According to ωB97M-V/SMD//B3LYP-D4, acid hydrolysis of the Ge–Si bond in the SiGe cluster model GeH(SiH3)2-SiH3 by aqueous H3O⁺ (direct reaction in 1 M etchant without forming an adduct, 3 extra explicit solvent waters) (remark: this method missed its lab check; ωB97M-V's barriers for Ge and SiGe are far above those from measured etch rates) has a gas-phase electronic part of the Gibbs energy barrier at 25 °C of 118.0 kJ/mol, a continuum solvation part of the Gibbs energy barrier at 25 °C of 37.8 kJ/mol, a zero-point part of the Gibbs energy barrier at 25 °C of -2.7 kJ/mol, a thermal enthalpy part of the Gibbs energy barrier at 25 °C of -1.0 kJ/mol and an entropic (-TΔS) part of the Gibbs energy barrier at 25 °C of 56.4 kJ/mol.

According to PBEsol ΔSCF on r2SCAN+rVV10 geometries, a surface Y atom (bonded to 5 O, and to Cl of the adsorbate; 1.1 Å below the adsorbate-free surface's top heavy atom; Y-O 2.17 to 2.31 Å, Y-adsorbate Cl 2.74 Å; one of 4 alike) beside reacted HfCl4 (split into Cl3Hf (on O and Y) and Cl (on Y)) on clean (111) facet of bixbyite-structured Y2O3 (adsorbed at a surface density of 0.52 × 10¹⁴ per cm²) (remark: its lab check passed, but had no case like this; its calibration, in a metal, may not carry over; other products may be lower; less sure for a transition metal in a compound) has a core-level Y 3d5/2 binding energy (from the vacuum level of the adsorbate-free surface, calibrated to one measured line) of 160.74 eV.

According to harmonic transition-state theory on r2SCAN+rVV10//rev-vdW-DF2, the step TiCl4* + SiI3* → TiCl3* + SiClI3* on the Si/Ti-terminated (131) facet of C54-TiSi2 (axes a < b < c) (remark: the same calculation in rev-vdW-DF2 missed its lab check on barriers; the saddle has no imaginary mode on a rigid slab; close to its periodic image, so may depend on the cell's size; a much lower path may exist; a reactant or product has no intact minimum; further bonds break past the saddle) has a log10 of the forward rate constant in s⁻¹ (200 °C, per site at unit coverages) of -5.1, a log10 of the forward rate constant in s⁻¹ (300 °C, per site at unit coverages) of -2.0 and a log10 of the forward rate constant in s⁻¹ (400 °C, per site at unit coverages) of 0.3.

At the r2SCAN+rVV10 level, B3-type GaN with cation-site occupancies of 25% Be and 25% Si (fully relaxed, single Ga24Be12Si12N48 SQS) (remark: not checked against measurements) shows an energy relative to the wurtzite phase of -15.2 meV per formula unit.

According to DFT-r2SCAN, Rh on Li's site in ferroelectric LiNbO3 (R3c) has a distance from the Rh atom to its nearest neighbour, O (charge +2) of 2.04 Å, a displacement of the Rh atom from the lattice site (charge +2) of 0.22 Å, a distance from the Rh atom to its nearest neighbour, O (charge 0) of 2.20 Å, a displacement of the Rh atom from the lattice site (charge 0) of 0.25 Å, a distance from the Rh atom to its nearest neighbour, O (charge -2) of 2.01 Å and a displacement of the Rh atom from the lattice site (charge -2) of 0.97 Å.

According to DFT-r2SCAN, a hydroxyl's O at interstitial H (charge +1) in amorphous indium zinc oxide with an atomic In:Zn ratio of 2:1 (remark: such values missed their lab check; a learned potential made the glass; some sites aren't minima in HSE06; some sites include a lasting rearrangement of the glass) has a size of the quadrupole coupling C_Q of ¹⁷O (mean over 32 sites) of 5.23 MHz, a size of the quadrupole coupling C_Q of ¹⁷O (lowest of 32 sites) of 3.03 MHz, a size of the quadrupole coupling C_Q of ¹⁷O (highest of 32 sites) of 7.23 MHz, a scatter (1σ) of the size of the quadrupole coupling C_Q of ¹⁷O (over 32 sites) of 0.95 MHz, a size of the quadrupole coupling C_Q of ¹⁷O (mean over the 5 sites where it's bonded to 2 In) of 5.21 MHz and a size of the quadrupole coupling C_Q of ¹⁷O (mean over the 10 sites where it's bonded to 2 In and 1 Zn) of 4.90 MHz.

At the PBEsol with a finer k-mesh on r2SCAN+rVV10 geometries level, a ferroelectric o-phase (Pca21) Hf0.5Zr0.5O2 (001) layer between two grounded Mo (110) contacts (8 cation planes thick, ordered alloy, bcc Mo strained to fit the film, abrupt single-domain model, polarization counted from cubic fluorite, with Zr in place of all the outermost cations at its top interface, polarized toward the top interface) (remark: the same calculation in HSE06 missed its lab check) shows an electron barrier (interface that the polarization points away from) of 1.42 eV, an electron barrier (interface that the polarization points toward) of 1.93 eV, a hole barrier (interface that the polarization points away from) of 2.64 eV and a hole barrier (interface that the polarization points toward) of 2.12 eV.

At the HSE06-D3(BJ)//r2SCAN+rVV10 level, the reaction O-H* + In(EtCp) → O-In* + EtCpH (first ligand exchange) on hydroxylated bixbyite In2O3(111), with 3.4 bridging OH per nm² (1.78 nm² cell) (remark: r2SCAN+rVV10 missed its lab check on barriers; a higher saddle may lie on the way; its electronic state is in doubt) shows an activation barrier (from the adsorbed state) of 1.09 eV, a transition-state energy (relative to the separated reactants) of -0.33 eV, a reverse barrier (from the adsorbed products) of 0.22 eV and an overall barrier (largest rise from any state to a later one, desorption included) of 1.75 eV.

At the r2SCAN molecular dynamics level, the O PKA in disilicon dinitride oxide (sinoite structure, axes c < b < a, PKA bonded to 2 Si, 200-atom supercell, 0 K, recoil about 3° off [010] and 74° from the nearest bond direction, impact parameter 1.6 Å to the Si atom 0.4 Å ahead, single trajectory at 18.8 eV PKA energy) shows a kinetic energy of the struck atom (at 28.3 fs) of 3.81 eV, a kinetic energy of the struck atom (at 41.78 fs) of 2.86 eV, a kinetic energy of the struck atom (at 63.41 fs) of 1.15 eV, a kinetic energy of the struck atom (at 94.25 fs) of 0.21 eV, a kinetic energy of the struck atom (at 141.12 fs) of 0.00 eV and a kinetic energy of the struck atom (at 209.39 fs) of 0.03 eV.

At the level of a mean-field microkinetic model on r2SCAN+rVV10//rev-vdW-DF2 (worse than guessing on published processes), thermal ALD of Ni on Ni(111) from Ni(dmap)2, then Zn(C2H5)2 (doses: 10 Pa for 2 s then 100 Pa for 10 s, with 5 s purges, dmap: 1-dimethylamino-2-propoxide) (remark: this model missed its lab check; the model has no sink for the precursor's carbon, so any that stays limits growth; the cycles deposit an excess of the co-reactant's metal, with solid C favoured; the co-reactant alone keeps depositing its own metal; the outcome rests on a by-product's vapour pressure, which is very unsure) shows a net Ni growth per cycle (200 °C) of 0.00 atoms/nm², a net Ni growth per cycle (300 °C) of 0.00 atoms/nm² and a net Ni growth per cycle (400 °C) of 0.022 atoms/nm².

At the transition-state theory with Eckart tunneling on r2SCAN-D4//ωB97X-D3(BJ) level, the gas-phase protolysis MnCp2 + CH3C(O)OH → Mn(CH3C(O)O)Cp + CpH (remark: the same calculation in ωB97M-V missed its lab check on rates; a ground state's spin is unsure) shows a log10 of the rate constant in cm³ molecule⁻¹ s⁻¹ (100 °C, high-pressure limit) of -10.6, a log10 of the rate constant in cm³ molecule⁻¹ s⁻¹ (200 °C, high-pressure limit) of -11.4, a log10 of the rate constant in cm³ molecule⁻¹ s⁻¹ (300 °C, high-pressure limit) of -11.9 and a log10 of the rate constant in cm³ molecule⁻¹ s⁻¹ (400 °C, high-pressure limit) of -12.3.

According to DFT-r2SCAN, an O atom (bonded to 2 Ga and 2 Zn; 2.87 Å from the defect) at interstitial H (charge +1; as a hydroxyl; nearest metals Ga at 2.3 Å, Zn at 2.4 Å, Zn at 2.4 Å, Ga at 2.7 Å and Ga at 3.0 Å) in amorphous 1:4:1 indium-gallium-zinc oxide (remark: such values missed their lab check; a learned potential made the glass) has a quadrupole coupling C_Q of ¹⁷O of 4.32 MHz and a field-gradient asymmetry η of 0.61.

At the r2SCAN on HSE06 geometries level, Ga on C's site in C (Fd-3m) (charge +1, spin 1, about C3v symmetry, nucleus: C with 3 C at 1.51 Å and 1 Ga at 1.76 Å, 2.95 Å from the atom with the most spin) (remark: probably depends on the cell's size) shows a net spin on the atom (in its Voronoi cell) of 0.009 electrons.

According to DFT-r2SCAN, a freestanding 1.78 nm (110) film of zirconium nitride (Fm-3m, no. 225) (conduction along [001] at 300 K, 11 atomic planes thick) (remark: not checked against measurements; magnetic here, unlike the bulk, perhaps spuriously) has a ballistic conductance per width (Fermi level shifted by -0.2 eV) of 17.6 G₀/nm, a ballistic conductance per width (Fermi level shifted by -0.1 eV) of 18.9 G₀/nm, a ballistic conductance per width (Fermi level shifted by +0.1 eV) of 20.9 G₀/nm and a ballistic conductance per width (Fermi level shifted by +0.2 eV) of 21.5 G₀/nm.

At the DFT-HSE06 level, H_i in the interfacial region of Si3N4 on Si(001) (within amorphous Si3N4, 1.5 Å off interface 2, attached to 1 N in charge state q = +1, to 1 Si in charge state q = -1) (remark: one site in one model; a metastable level; the H stays a proton, with its electrons on the stack's own atoms; its depth differs with its charge; this method missed its lab check; includes rebonding) shows a mass-weighted displacement ΔQ between the charge states (0/-1) of 8.4 amu^½ Å.

At the r2SCAN with a full core hole level, an O atom (neighbours Zn at 2.08 Å (which has 4 O), In at 2.08 Å (5 O), In at 2.12 Å (4 O), Ga at 2.12 Å (5 O)) in reduced-density amorphous InGaZnO4 (ρ = 4.75 g cm⁻³) (melt-quench model no. 6, without defects, 1 eV smearing, energy calibration from the experimental ZnO peak position) (remark: not checked against measurements; a learned potential made the glass) shows a peak cross-section of the O K-edge absorption (1st of 4 peaks) of 0.88 Mb, a peak cross-section of the O K-edge absorption (2nd of 4 peaks) of 0.79 Mb, a peak cross-section of the O K-edge absorption (3rd of 4 peaks) of 0.46 Mb and a peak cross-section of the O K-edge absorption (4th of 4 peaks) of 0.37 Mb.

According to DFT-r2SCAN, an Nb atom occupying an Ta site in amorphous TaB2 (averaged over sites) (remark: a learned potential made the glass) has a Bader charge of Nb of 1.33 e, a Bader volume of Nb of 12.2 Å³, a magnetic moment of Nb of 0 μB and a distance from Nb to its nearest atom of 2.24 Å.

According to DFT-r2SCAN, a Zn atom (bonded to 4 O; 3.39 Å from the defect) at an O vacancy with one H 2.7 Å away (charge -1; as H on metal; the missing O was bonded to 1 In, 1 Ga and 1 Zn; the metals nearest to the vacant site are Zn at 1.8 Å, In at 1.8 Å, In at 2.8 Å, In at 2.9 Å and Ga at 3.1 Å) in amorphous In-Ga-Zn oxide (In:Ga:Zn = 4:2:3) (remark: not checked against measurements; a learned potential made the glass; metals trap two of the electrons, and in HSE06 such forms are almost never as stable as charge +1; without the cell's charged background, about 0.2 eV higher per unit of positive charge; with the core hole its sign may differ) has an initial-state Zn 1s binding-energy shift (relative to its element's mean in the defect-free film) of -0.18 eV and an initial-state Zn 1s binding-energy shift (relative to the same atom without the defect) of -0.13 eV.

At the LAK on r2SCAN geometries level, SnO2 (P42/mnm) doped on the Sn site at an atomic ratio As/(As + Sn) = 2.08% (5.7×10²⁰ cm⁻³) (periodic neutral impurities, r2SCAN lattice of the undoped host, spin-orbit coupling neglected) (remark: the same calculation in HSE06 missed its lab check) shows a calculated change in the band gap on doping (between the host-like band edges) of -0.191 eV.

According to ωB97M-V/SMD//B3LYP-D4, NH2O⁻-induced Si–C bond scission in Si(OSiH3)2(OH)–CH3 (low-k OSG cluster model) in aqueous solution (3 additional explicit water molecules, 1 M etchant, associative pathway, not the lowest path found) (remark: this method missed its lab check) has a Gibbs energy barrier at 25 °C (largest rise from the reactants or any minimum reached first) of 150.4 kJ/mol.

At the HSE06 on r2SCAN geometries level, an O atom (bonded to 2 Ga and 1 Zn; 3.53 Å from the defect) at an O vacancy (charge 0; the missing O was bonded to 3 Ga; nearest metals Ga at 1.2 Å, Ga at 1.7 Å, Ga at 2.6 Å, Ga at 3.1 Å and Ga at 3.1 Å) in amorphous gallium zinc oxide with an atomic Ga:Zn ratio of 5:1 (remark: such values missed their lab check; a learned potential made the glass; includes a lasting rearrangement of the glass) shows a quadrupole coupling C_Q of ¹⁷O of 5.53 MHz.

According to HSE06 on r2SCAN geometries, an H atom (neighbours In at 1.78 Å (which has 4 O), In at 2.10 Å (4 O), Zn at 2.19 Å (4 O); nearest O at 2.28 and 2.66 Å) at an O vacancy holding two H (charge 0; as two H on metals; the missing O was bonded to 1 In, 1 Ga and 2 Zn; nearest metals Ga at 1.8 Å, Zn at 2.1 Å, In at 2.4 Å, Zn at 2.6 Å and Ga at 3.3 Å) in amorphous In-Ga-Zn oxide (In:Ga:Zn = 1:1:4) (remark: such values missed their lab check, which had only other elements; a learned potential made the glass) has a quadrupole coupling C_Q of ²H of 0.048 MHz and a field-gradient asymmetry η of 0.59.

At the HSE06 on r2SCAN geometries level, an In atom (bonded to 4 O; to 6 O without the defect; 2.72 Å from the defect) at an O vacancy (charge +2; the missing O was bonded to 4 In; nearest metals In at 2.3 Å, In at 2.5 Å, In at 2.7 Å, In at 2.8 Å and Zn at 3.1 Å) in amorphous indium zinc oxide with an atomic In:Zn ratio of 1:1 (remark: such values missed their lab check, which had only other elements; a learned potential made the glass; includes a lasting rearrangement of the glass) shows a quadrupole coupling C_Q of ¹¹⁵In of 303 MHz.

At the DFT-HSE06 level, an As vacancy decorated with 2 H near the interface of Al2O3 on an As-terminated In0.5Ga0.5As(001) substrate (in the In0.5Ga0.5As, 1.1 Å away from interface 1 with Al2O3, top (001) face, arsenic termination) (remark: one site in one model; not checked against measurements) shows a binding energy (positive if bound) relative to 2 free H atoms (charge +1 before and after) of 4.91 eV, a binding energy (positive if bound) relative to 2 free H atoms (charge 0 before and after) of 4.91 eV, a binding energy (positive if bound) relative to 2 free H atoms (charge -1 before and after) of 5.25 eV, a binding energy (positive if bound) relative to 2 free H atoms (Fermi level at the VBM of In0.5Ga0.5As) of 4.58 eV, a binding energy (positive if bound) relative to 2 free H atoms (Fermi level at mid-gap of In0.5Ga0.5As) of 4.91 eV and a binding energy (positive if bound) relative to 2 free H atoms (Fermi level at the CBM of In0.5Ga0.5As) of 4.91 eV.